Simulation summary

r2SCAN predicts that B7 Re1 Y3 in Cmcm has an unscreened free-carrier plasma energy ħω_p of 1.82 eV, a minimum principal-axis bare plasma energy ħω_p,min of 1.51 eV, a lowest plasmon energy of 18.87 eV, an α_s (opaque sample) of 57 %, a light transmittance τ_v of a 10 nm layer of 33 % and a width of the energy range where the principal components of Re ε differ in sign of 0.00 eV.
HSE06 gives La4S7 in I-42m a computed band gap E_g of 0.00 eV.
r²SCAN+rVV10 shifted to the HSE06 gap gives CsAuPaTe3 in Cmcm a static refractive index n(0) of 2.67, an electronic dielectric constant of 7.12, an index of refraction n for 589 nm light of 2.95, a birefringence in the long-wavelength limit of 0.281, a Δn at 589 nm of 0.433 and a direct absorption onset at α = 1 μm⁻¹ of 1.77 eV.
r2SCAN predicts that Cs1 O4 Ta1 Tl2 in Imm2 has a computed smallest direct gap of 3.42 eV and a computed E_gap with SO coupling of 3.33 eV.
HSE06 predicts that Al1 F6 Fr1 Mg1 in Imma has a computed smallest direct gap of 9.12 eV, a computed E_gap with SO coupling of 8.81 eV and a computed direct gap E_g,dir with spin-orbit coupling included of 8.81 eV.
r2SCAN predicts that Cr2 K3 O8 Rb1 in P-3m1 has an electron eff. mass (ab plane) of 5.9 m₀ and an electron m* (∥ c) of 10 m₀.
r2SCAN predicts that Fe15 Ti2 Y2 in R-3m has a formation energy from the elements of -0.05 eV/atom.
r2SCAN predicts that Al1 Rh1 Ru1 Ta1 in F-43m has a ratio of absorption cross-section to particle volume for a small sphere suspended in water at wavelengths of 400 to 700 nm of 6.5 μm²/μm³ and a ratio of absorption cross-section to particle volume for a small sphere suspended in water at wavelengths of 700 to 1350 nm of 5.2 μm²/μm³.
r2SCAN gives Sc2PtGe2 in P4/mbm a Ge 4p orbital occupancy per atom of 3.1 and an E_F-referenced center of mass of the occupied Ge 4p partial DOS of -3.79 eV.
r2SCAN predicts that Au2 Y6 Zn1 in Immm has a mean Bader effective charge Q_B of Y of 1.14 e, a mean Bader effective charge Q_B of Au of -2.28 e and a mean Bader effective charge Q_B of Zn of -2.28 e.
r2SCAN predicts that OsO2 in Pa-3 has an Im ε_inter at ħω = 0.5 eV of 49, an Im ε_inter at ħω = 0.75 eV of 57, an Im ε_inter at ħω = 1 eV of 63, an Im ε_inter at ħω = 1.25 eV of 34, an Im ε_inter at ħω = 1.5 eV of 19 and an Im ε_inter at ħω = 2 eV of 5.5.
r2SCAN gives Li3 Mn2 Se6 Zr1 in C2/m a net magnetic moment μ of 0.75 μB/atom.
r²SCAN+rVV10 predicts that Cl8 Ge2 Pu1 Rb1 in P-1 has a distance to the convex hull of 83 meV atom⁻¹, an atomisation energy per atom of 3.58 eV/atom, a ρ_calc of 3.46 g/cc and a formation enthalpy with spin-orbit coupling of -1.638 eV/atom.
r²SCAN+rVV10 predicts that La3ScTe4 in Cmmm has an unscreened free-carrier plasma energy ħω_p of 4.44 eV, a minimum principal-axis bare plasma energy ħω_p,min of 4.35 eV, a lowest plasmon energy of 14.17 eV, an α_s (opaque sample) of 52 %, a light transmittance τ_v of a 10 nm layer of 73 % and a width of the energy range where the principal components of Re ε differ in sign of 0.00 eV.
r2SCAN gives Ag1 Mg3 Sc4 in P4/mmm a color coordinate L* of 79, an a* (CIELAB colour) of -1, a CIELAB b* of 1 and a C* of 1.
r2SCAN predicts that ThCo2Si2 in I4/mmm has a Fermi-level density of states of 0.52 per eV per atom.